DFT results

r2SCAN meta-GGA gives Sb$_4$B$_3$N$_3$ in No. 150 a density of 4.41 g/cm³, an energy above competing phases of 26 meV/atom and a cohesive energy of 5.10 eV/atom.
r2SCAN+rVV10 predicts that KCa7GaSn6Te7O42 in P3 has a density of 5.16 g/cm³, an energy above competing phases of 43 meV/atom and a cohesive energy of 4.76 eV/atom.
DFT (PBEsol) predicts that Zr$_3$As$_2$N$_2$ in No. 164 has a density of 7.03 g/cm³, an energy above competing phases of 280 meV/atom and a states at Fermi level of 0.41 per eV per atom.
r2SCAN meta-GGA gives GaScTl$_2$Se$_4$ in No. 10 a density of 6.44 g/cm³, an energy above competing phases of 59 meV/atom and a cohesive energy of 3.66 eV/atom.
r2SCAN+rVV10 predicts that pyrite-type osmium ditelluride has a density of 11.19 g/cm³, an energy above competing phases of -150 meV/atom and a cohesive energy of 4.68 eV/atom.
r2SCAN meta-GGA gives AlBeMg$_{14}$ in No. 123 a density of 1.85 g/cm³, an energy above competing phases of 93 meV/atom, a cohesive energy of 1.87 eV/atom and a states at Fermi level of 0.37 per eV per atom.
r2SCAN meta-GGA gives Ti2TaCN2 in Pmmn a density of 8.69 g/cm³, an energy above competing phases of 46 meV/atom, a cohesive energy of 7.23 eV/atom and a states at Fermi level of 0.35 per eV per atom.
r2SCAN+rVV10 gives Mg$_4$LiK$_3$Te$_4$Cl$_4$ in No. 215 a density of 2.96 g/cm³, an energy above competing phases of 43 meV/atom and a cohesive energy of 3.27 eV/atom.
r2SCAN meta-GGA gives Sr3ScAlN4 in Pnna a density of 4.27 g/cm³ and a cohesive energy of 4.76 eV/atom.
r2SCAN+U gives Mn$_2$NiMgO$_6$ in No. 148 a density of 5.01 g/cm³ and an energy above competing phases of 0 meV/atom.
r2SCAN+rVV10 gives Be$_3$HgTe$_4$ in No. 215 a density of 6.06 g/cm³, an energy above competing phases of 57 meV/atom and a cohesive energy of 3.13 eV/atom.
r2SCAN+rVV10 predicts that NiZnO$_3$ in No. 148 has a density of 6.14 g/cm³, an energy above competing phases of 11 meV/atom and a cohesive energy of 4.26 eV/atom.